Calculated properties

Within r2SCAN meta-GGA, a (10-10)-oriented InBiSe₂ surface (space group R-3m, no. 166) (8.5 Å slab) is found to have a surface energy γ of 0.33 J m⁻².
ordered Mg₀.₄Cd₀.₆Se (space group I-4m2, no. 119) was studied in HSE06 hybrid DFT, where its computed maximum bandgap in the neighbourhood of the Fermi energy equals 2.212 eV and its computed ε(lowest unoccupied) − ε(highest occupied) equals 2.212 eV.
a (0001)-oriented Ba₂NiF₆ surface (space group P-3m1, no. 164) (9.0 Å slab) was studied in HSE06 hybrid DFT, where its VBM depth below vacuum equals 6.36 eV.
Silver incorporated on the iron sublattice in Co₂FeAl (space group Fm-3m, no. 225) (1-in-8 replacement) was studied in HSE06 hybrid DFT, where its density of electronic states g(E) within roughly 0.4 eV on either side of the Fermi level equals 0.400 states/eV per atom, its spin polarisation of the electronic states near the Fermi level equals -32.92 %, its net spin magnetization integrated over the cell equals 39.66 μB and its largest single-site spin moment (m_max) equals 3.204 μB.
Rhenium incorporated on the tungsten sublattice (next to 4 Mo and 4 W) in NbW₂Mo (space group F-43m, no. 216) (1-in-16 replacement) was studied in HSE06 hybrid DFT, where its energy of substitution equals -0.40 eV.
Within DFT (PBEsol), neutral carbon at an interstitial site in AgCu₆In (space group P-6m2, no. 187) (24-atom supercell, referenced to the pure elements) is found to have a formation enthalpy of 3.10 eV.
Al₃BNP₃ (space group P1, no. 1) was studied in HSE12s, where its computed band gap Eg equals 0.93 eV.
a (100)-oriented Zr₂AuGe₂ surface (space group P4/mbm, no. 127) (3.4 Å slab) was studied in HISS, where its density of electronic states g(E) within roughly 0.2 eV on either side of the Fermi level equals 0.584 states/eV per atom.
SnPt4Se10 (space group P-3m1) was studied in r2SCAN+D3(BJ), where its lattice constant a equals 3.746 Å and its lattice constant c equals 27.19 Å.
Within HSE06 hybrid DFT, neutral silver on the tin site in Ag₃SnSe₃ (space group R-3, no. 148) (simulation box of 28 atoms) is found to have a density of electronic states g(E) within roughly 0.4 eV on either side of the Fermi level of 0.130 states/eV per atom.
CsHS2O7 (space group P-1) was studied in N12-SX, where its computed maximum bandgap in the neighbourhood of the Fermi energy equals 7.646 eV and its computed ε(lowest unoccupied) − ε(highest occupied) equals 7.646 eV.
Within DFT (PBEsol), the (100) surface of ZnGeO3 (space group Pnma) (7.6 Å film) is found to have a VBM depth below vacuum of 6.72 eV.
Sulfur incorporated on the arsenic sublattice (next to 4 Ga) in InGa₂As₃ (space group P31m, no. 157) (1-in-18 replacement) was studied in vdW-DF3-opt1, where its computed ε(lowest unoccupied) − ε(highest occupied) equals 0.000 eV.
Oxygen incorporated on the nitrogen sublattice (site 3 of 6) in Ta₃Nb₄CN₆ (space group I4mm, no. 107) (x_O = 8.33%) was studied in r2SCAN meta-GGA, where its density of electronic states g(E) within roughly 0.4 eV on either side of the Fermi level equals 0.377 states/eV per atom.
SrAlVO₅ (space group C2/c, no. 15) was studied in HSE06 hybrid DFT, where its lattice constant a equals 6.808 Å, its unit cell dimension b equals 9.041 Å and its lattice constant c equals 6.854 Å.
Within SOGGA, aluminum incorporated on the nickel sublattice (site 2 of 3) in MnFe₅PdNi₃ (space group P4mm, no. 99) (x_Al = 16.7%) is found to have a density of electronic states g(E) within roughly 0.4 eV on either side of the Fermi level of 0.976 states/eV per atom, a spin polarisation of the electronic states near the Fermi level of -30.55 %, a net spin magnetization integrated over the cell of 36.15 μB and a largest single-site spin moment (m_max) of 3.029 μB.
Within r2SCAN meta-GGA, ordered LaCoGe₀.₅Si₀.₅ (space group P4mm, no. 99) is found to have a density of electronic states g(E) within roughly 0.4 eV on either side of the Fermi level of 0.667 states/eV per atom, a spin polarisation of the electronic states near the Fermi level of 4.06 %, a G_Hill of 31.23 GPa, a Hill Young's modulus EH of 78.46 GPa, an elastic stiffness constant C11 of 137.0 GPa and an elastic stiffness constant C12 of 24.14 GPa.
Antimony incorporated on the tantalum sublattice (next to 13 Ta and 1 Te) in a sheet of Ta₅Te₂ (1-in-20 replacement) was studied in DFT-LDA (remark: doubtful), where its vacuum work function equals 4.28 eV.
Within HSE06 hybrid DFT, a (100)-oriented Ag₅F₄Br surface (space group I4/m, no. 87) (3.9 Å slab) is found to have a computed band gap Eg of 2.37 eV.
Within HSE06+D3(BJ), Mo2V2S3Se5 (space group P3m1) is found to have a largest single-site spin moment (m_max) of 1.239 μB.
Within HSE06 hybrid DFT, F substituting for O (site 4 of 5) in ScAlTiO5 (space group Cmc21) (1 in 30) is found to have an energy of substitution of -0.27 eV.
a (001)-oriented Ag₃Al surface (space group C2/c, no. 15) (11.7 Å slab) was studied in HSEsol, where its density of electronic states g(E) within roughly 0.2 eV on either side of the Fermi level equals 0.250 states/eV per atom.
Within HSE06 hybrid DFT, a (0001)-oriented Ta₂Mo₃ surface (space group R-3m, no. 166) (18.5 Å slab) is found to have a vacuum work function of 3.71 eV.
A neutral Ta-on-V antisite in TaV2Mn3 (space group P4/mmm) (24-atom cell) was studied in r2SCAN meta-GGA, where its average outward displacement of the defect's nearest neighbors equals 0.027 Å and its max. displacement of host atoms equals 0.042 Å.
Y₄IrSi₇ (space group P-6m2, no. 187) (middle one of the dopant pairs) was studied in optB88-vdW (remark: doubtful), where its density of electronic states g(E) within roughly 0.4 eV on either side of the Fermi level equals 0.363 states/eV per atom.
Within HSE12s, a (100)-oriented ScRhSi₃ surface (space group Cmmm, no. 65) (5.9 Å slab) (remark: doubtful: it includes the strain energy of another functional's geometry) is found to have a surface energy γ of 1.69 J m⁻².
ordered Hf₂.₅Zr₀.₅N₂O₃ (space group Cm, no. 8) was studied in HSE06 hybrid DFT, where its computed maximum bandgap in the neighbourhood of the Fermi energy equals 4.280 eV and its computed ε(lowest unoccupied) − ε(highest occupied) equals 4.280 eV.
Within HISS, a slab cut parallel to the (10-10) plane of Hf₆Sb₂As (film thickness ~13 Å, plane indexed on the ordered lattice, Zr replacing the outermost Hf atoms) is found to have a vacuum work function of 3.98 eV.
Within vdW-DF-C09, neutral tin on the lead site in PbSn₂S₃ (space group P-1, no. 2) (simulation box of 36 atoms) is found to have a computed maximum bandgap in the neighbourhood of the Fermi energy of 0.876 eV and a computed ε(lowest unoccupied) − ε(highest occupied) of 0.876 eV.
A slab cut parallel to the (110) plane of TaNbCrRu (thickness of about 11 Å, with substitution of the outermost Cr by V) was studied in r2SCAN meta-GGA, where its magnetic moment equals 0.22 μB per atom.
a (11-20)-oriented LaPdCuGa surface (space group R3m, no. 160) (4.3 Å slab) was studied in r2SCAN meta-GGA, where its surface energy γ equals 1.15 J m⁻².
Within MS2, vanadium incorporated on the tantalum sublattice in M'-type LuTaO₄ (1-in-4 replacement) (remark: doubtful: it includes the strain energy of another functional's geometry) is found to have an energy of substitution of 2.18 eV.